First-principles data

Crystal & Space group & System & Method & Result \\
\hline
Pd3Zn8 & C2/m, #12 & - & PET-OMat-S (machine-learned potential) & mean atomic volume 14.5 Å³/atom \\
AuCu2GeTe4 & I-42m & +3% biaxial strain in the (001) plane, other dimensions held & r2SCAN & near-Fermi-level density of states (DOS, window half-width ≈ 0.2 eV) 0.515 states/eV per atom; strain-induced change in total energy 17.27 meV/atom; average in-plane stress (σ_xx + σ_yy)/2 (tensile > 0) 3.216 GPa \\